Crystal; Space group; Case; Theory; Remark; Result
pristine Ti(0001) surface; -; reaction H2 → H* + H* (dissociative adsorption), surface supercell of 1.19 nm²; r2SCAN+rVV10; "not checked against measurements; r2SCAN+rVV10's magnetism here may be an artefact"; "E_rxn (product vs. separated reactants) -2.22 eV; reaction energy relative to the separated reactants, product at the best site found -2.43 eV"
the reaction cyclo[CH(O)CH2CH2CHCHCH2CH2CH]* + O* → cyclo[C(O)CH2CH2CHCHCH2CH2CH]* + OH* on Pt(111); -; -; rev-vdW-DF2; not checked against measurements; ΔEr (each adsorbed species calculated separately) -0.85 eV
clean (0001) surface of ruthenium; -; one impact of a neutral 25 eV H atom, perpendicular impact on a slab at 0 K, lateral offsets of 0.77 Å from an uppermost Ru and 1.30 Å from Ru lying 2.0 Å below the top, depth positive below the highest host atom; r2SCAN molecular dynamics; "one trajectory, not a mean; leaves out the loss to the electrons, which may be larger"; "potential energy gain after 13.5 fs -1.13 eV; potential energy gain after 59.4 fs 0.75 eV"
abstraction Al(CH₃)₂Cl(g) + CF₃(g) → Al(CH₂)(CH₃)Cl(g) + CHF₃(g); -; -; ωB97M-V//ωB97X-D3(BJ); this method missed its lab check on activation energies; 298 K activation enthalpy for the doublet channel measured from the separated-reactant asymptote 30.3 kJ mol⁻¹
near-interface trivalent silicon (two Si back bonds, one O back bond), Hf₀.₅Zr₀.₅O₂/SiO₂ bilayer on Si(001); -; 0.6 Å into the Si from interface 1, the upper (001) face of Si against SiO2, total charge 0, reaction: Si• + H2 → Si-H + H; r2SCAN; "one path at one site in one model; the same calculation in HSE06 missed its lab check"; energy of the separated products relative to the separated reactants 1.12 eV
polar orthorhombic (Pca21) ZrO₂; -; (011) thin film, +1% epitaxial strain, lowest unconstrained path found for ferroelectric switching of 32 f.u.; HSE06 on r2SCAN+rVV10 geometries; the saddle is unconfirmed; theoretical E_gap (at the transition state) 5.73 eV
F-terminated α-Al₂O₃(0001) (10.2 F/nm²); -; reaction Al(NH2)3* → Al vacancy + Al(NH2)3(g) at a top Al atom (originally bonded to 3 F and 3 O), after surface restructuring, in a cell of 1.37 nm²; r2SCAN+rVV10; "not checked against measurements; the surface has many rebuilt forms, and lower ones may exist"; energy to desorb the etch product 6.68 eV
amorphous indium gallium oxide (3:1 In:Ga) with one O replaced by Cl; -; at an O site with original bond lengths of 1.84 and 1.88 Å (Ga–O) and 2.18 Å (In–O); HISS; "a learned potential made the glass; not checked against measurements; one site in one model"; Fermi level, counted upwards from the conduction band minimum, at which the ion takes two electrons and parts into a neutral O vacancy and a distant ion (charge +1) 0.17 eV
3C-silicon carbide; -; P–vacancy complex (P_Si–V_C), 3C polytype, charge +2, spin 1/2, about C3v symmetry, nucleus: C with 4 Si at 1.88 to 1.89 Å, 4.68 Å from the atom with the most spin, mean of 3 alike; r2SCAN on HSE06 geometries; -; atomic spin population (Voronoi partitioning) 0.013 electrons
hydroxylated α-cristobalite SiO₂(101) (single silanols, 4.9 OH/nm²); -; "reaction O-Zr(NMe2)3* + N2H4 → O-Zr(NMe2)2(NHNH2)* + HNMe2 (co-reactant's ligand exchange; following O-H* + Zr(NMe2)4 → O-Zr(NMe2)3* + HNMe2; the grafted Zr is bonded to one O and one OH of the surface), simulation cell of area 1.63 nm²"; HSE06-D3(BJ)//r2SCAN+rVV10 with a ωB97M-V cluster correction; "not checked against measurements; the starting surface has a lower form"; reactant adsorption energy (negative if bound) -0.91 eV
Ir; Fm-3m; C-F pair (interstitial C and F off-centre on a vacant Ir site), 108-site supercell, 3.89 Å apart, sharing no host neighbours, C beside 6 Ir, F beside 3 Ir; r2SCAN; -; "excess relaxation volume of the pair over the two separated defects combined -0.2 Å³; greatest distance moved by a host atom 0.13 Å; Bader charge on C -0.62 e; minimum C-Ir distance 2.01 Å; Bader charge on F -0.66 e; minimum F-Ir distance 2.30 Å"
bare tetragonal SrTiO3(001), TiO2-ended; -; ordered monolayer of the amine C4H11N (R-NH2 → RNH2*, R = butyl), Γ = 3.3 molecules nm⁻², 1/cell; rev-vdW-DF2; "this kind of calculation missed its lab check; such tilts were far too large"; chain tilt θt away from the perpendicular to the surface 68 degrees
acetic acid adsorbed on GaN(0001), with H on three in four of the top Ga atoms; -; molecular adsorption, coverage 0.95 nm⁻²; RPBE-D3//r2SCAN+rVV10; "not checked against measurements; the slab has an unscreened polarization field; at best metastable, as a reacted form is lower in r2SCAN+rVV10"; binding energy to the surface (negative if bound) -1.25 eV
dissociation of adsorbed CH₂C into adsorbed CHC and H on the Al/Ru-terminated RuAl(110) surface; -; -; harmonic transition-state theory on rev-vdW-DF2; this method missed its lab check on barriers; "decadic logarithm of the forward rate coefficient in s⁻¹ at 200 °C 6.5; decadic logarithm of the forward rate coefficient in s⁻¹ at 300 °C 7.8; decadic logarithm of the forward rate coefficient in s⁻¹ at 400 °C 8.6; log10 of the reverse rate constant in s⁻¹ at 300 °C, per site at unit coverages 6.6"
cubic diamond (carbon); -; Ge–Mg complex (Ge_C–Mg_C), +1 charge state, S = 1/2, symmetry close to Cs; HSE06; -; "summed spin population Σρ(C) 0.98 electrons; summed spin population Σρ(Ge) -0.01 electrons; summed spin population Σρ(Mg) 0.03 electrons"
Ta4N5; I4/m; In on Ta's site, rich limits set by the pure elements or spontaneous vacancies, ignoring other compounds; RPBE on r2SCAN geometries; not checked against measurements; "solution energy of In under Ta-rich conditions, relative to bulk In 4.55 eV; solution energy of In under N-rich conditions, relative to bulk In 2.78 eV"
wurtzite ZnO; P63mc; Ag on Zn's site next to N on O's site, charge +1, spin 1/2, about Cs symmetry; PBEsol on HSE06 geometries; "this charge is never the stable one; the ground state is unsure"; "summed spin population Σρ(Ag) 0.02 electrons; summed spin population Σρ(N) 0.71 electrons; summed spin population Σρ(O) 0.28 electrons; summed spin population Σρ(Zn) 0.00 electrons"
cation–anion codoped Pca2₁ HfO₂ (Gd on 6.25% of cation sites, F on 3.12% of anion sites); -; cell relaxed to zero stress, single Hf₃₀Gd₂O₆₂F₂ SQS, all units switched together via the tetragonal structure; LDA; "the same calculation in r2SCAN+rVV10 missed its lab check; the tetragonal structure is distorted; real films switch at far lower fields"; "forward intrinsic coercive field (maximum-slope estimate from the switching path) 16.6 MV/cm; Ec,int from the path's maximum slope, backward direction 17.2 MV/cm"
rutile (titania); -; substitutional Ni impurity at the Ti site (Ni_Ti), overall spin moment 0 μB when the defect charge is 0, 1 μB when it is -1; HISS; "the same atoms are lower as another defect; the spin is unsure; a lower electronic state was found; depends on the cell's size; the host also self-traps holes; such barriers missed their lab check, and real ones can be far lower"; "classical hole capture barrier at charge -1 from the configuration coordinate diagram 0.07 eV; Eb (Marcus), hole capture, q = -1 0.07 eV"
combined attack by H₃PO₄(aq) and H₃O⁺(aq) on the SiON model cluster Si(OSiH₃)₃-NHSiH₃ with rupture of the Si–N bond; -; associative mechanism, 3 additional explicit waters, preformed etchant complex at 1 mol/L; B3LYP-D4/C-PCM; "this method missed its lab check; ωB97M-V's Si-N barriers are far below those from measured etch rates"; increase in Gibbs energy at 25 °C across the pair of points setting the barrier in ωB97M-V 36.3 kJ mol⁻¹
reaction Si₂H₆* + Cl* → SiH₃SiH₂* + HCl* on Ni/Si-terminated NiSi(111) precovered with 6.9 Cl per nm²; -; A = 1.16 nm²; harmonic transition-state theory on RPBE//rev-vdW-DF2; "the layer rearranges into a higher form than its reference, and a lower one may exist; the surface itself rearranges"; "log10 k_fwd (s⁻¹ per site, unit coverages) at 200 °C -1.4; log10 k_fwd (s⁻¹ per site, unit coverages) at 300 °C 1.0; log10 k_fwd (s⁻¹ per site, unit coverages) at 400 °C 2.6"
decomposition of adsorbed Co(CO)₃(NO) to adsorbed Co(CO)₃ and NO over Co/Si-terminated CoSi(100) with 13.7 preadsorbed silicon atoms per square nanometer; -; A = 1.17 nm²; harmonic transition-state theory on RPBE//rev-vdW-DF2; "an adsorbed state may be short-lived; the surface itself rearranges; may be too fast, as any rise to the separated fragments isn't counted"; "decadic logarithm of the forward rate coefficient in s⁻¹ at 200 °C 11.8; decadic logarithm of the forward rate coefficient in s⁻¹ at 300 °C 12.0; decadic logarithm of the forward rate coefficient in s⁻¹ at 400 °C 12.1"
amorphous Ga-Zn-O with Ga:Zn = 1:5; -; "O atom (bonded to 1 Ga and 2 Zn; to 1 Ga and 3 Zn without the defect; 3.60 Å from the defect) at interstitial H (charge +1; as a hydroxyl; nearest metals Zn at 2.4 Å, Zn at 2.5 Å, Zn at 2.5 Å, Zn at 2.6 Å and Zn at 2.8 Å)"; r2SCAN; "not checked against measurements; a learned potential made the glass; includes a lasting rearrangement of the glass; without the cell's charged background, about 0.2 eV higher per unit of positive charge; with the core hole its sign may differ"; "initial-state O 1s core-level binding energy shift relative to the O average in the defect-free film 0.08 eV; O 1s BE shift (initial state only, same atom, defective minus pristine) -0.18 eV"
O vacancy in the interfacial region of orthorhombic Hf₀.₅Zr₀.₅O₂(100) on amorphous Al₂O₃; -; site bonded to 2 Hf and 1 Zr, 2.1 Å on the orthorhombic Hf₀.₅Zr₀.₅O₂ side of interface 1; r2SCAN; "one site in one model; a metastable level in HSE06; the same calculation in HSE06 missed its lab check"; CTL (-1/-2) relative to the o-Hf₀.₅Zr₀.₅O₂ VBM 4.37 eV
the gas-phase dissociative ionization e⁻ + PdCpH → PdH⁺ + Cp + 2 e⁻; -; -; r2SCAN-D4//ωB97X-D3(BJ); not checked against measurements; thermochemical threshold at 0 K 10.97 eV
amorphous In-Ga-Zn oxide (In:Ga:Zn = 1:3:2); -; "O atom (bonded to 2 Ga and 1 Zn; 2.76 Å from the defect) at interstitial H (charge -1; as H on metal; nearest metals In at 1.9 Å, Ga at 1.9 Å, Zn at 2.0 Å, Ga at 3.1 Å and Ga at 3.3 Å)"; r2SCAN; "such values missed their lab check; a learned potential made the glass; usually not the lowest form at this charge"; "¹⁷O quadrupolar coupling constant C_Q 5.05 MHz; η (EFG) 0.83"
splitting of Mo(CO)₆* into Mo(CO)₅* and CO* on the (321) face of molybdenum with preadsorbed oxygen at 10.8 × 10¹⁴ cm⁻²; -; A = 1.67 nm²; harmonic transition-state theory on r2SCAN+rVV10//rev-vdW-DF2; "the same calculation in rev-vdW-DF2 missed its lab check on clean surfaces' barriers; the layer rearranges into a higher form than its reference, and a lower one may exist; any barrier to entering the layer is left out; may be too fast, as any rise to the separated fragments isn't counted"; log10(sr) at 300 °C, with sr the reactive sticking coefficient without blocking by the layer -1.8
C dangling bond (backed by three C, a C on a Si site of the top layer) with As in place of the C near the interface of SiO2 on the polar faces of 4H-SiC (model 4); -; 4H-SiC(0001) Si-face/SiO₂, interface no. 1, 1.1 Å on the semiconductor side; HSE06; "one site in one model; this method missed its lab check"; Fermi contact coupling of 75As at the atom carrying the most spin, charge state +1 978.6 MHz
the 180° domain wall on (010) in polar orthorhombic (Pca21) Zr0.929Ce0.071O2; -; with the tetragonal pattern reversed and the polar layers in register, which is locally Pbca, one random arrangement of 168 sites; HSE06 on r2SCAN+rVV10 geometries; not checked against measurements; EDW -3 mJ/m²
amorphous In-Ga-Zn-O (In:Ga:Zn = 2:3:1); -; "In atom (with a share of the trapped electrons; neighbours O at 2.11, 2.17 and 2.20 Å; nearest metal In at 2.98 Å; 2.42 Å from the defect) at interstitial H (charge -1; as a hydroxyl; nearest metals Zn at 2.2 Å, In at 2.4 Å, In at 2.6 Å, In at 2.8 Å and Ga at 3.3 Å)"; r2SCAN; "such values missed their lab check, which had only other elements; a learned potential made the glass; metals trap two of the electrons, and in HSE06 such forms are almost never as stable as charge +1"; "C_Q (e²qQ/h) of ¹¹⁵In -348 MHz; η (EFG) 0.28"
interstitial oxygen close to the interface between Al₂O₃ and GaN(0001); -; 5.9 Å into the GaN from interface 1, the Ga face, (0001), of GaN against Al2O3, bonded to 4 Ga at charge +2, bonded to 3 Ga + 1 N at charge 0, Fermi level at the VBM of GaN, against O2 molecules; HISS; "one site in one model; includes a wider rearrangement of the stack; the defect moves or rebonds away from this site; not checked against measurements"; "ΔEf, charge state +2 -2.12 eV; ΔEf, charge state +1 -0.23 eV"
oxidation of the Si-H bond of Si(SiH₃)F₂-H by H₂O₂ in NH₃-containing aqueous solution, Si(SiH₃)F₂-H modelling Si; -; multi-step oxidation pathway, 3 extra explicit waters, 1 mol L⁻¹ pre-associated etchant; LC-ωPBE-D3(BJ)/SMD//B3LYP-D4; "this method missed its lab check; the change with temperature is unreliable"; log10 of the Eyring rate constant per bond (s⁻¹) at 80 °C and 1 M preassociated etchant -1.7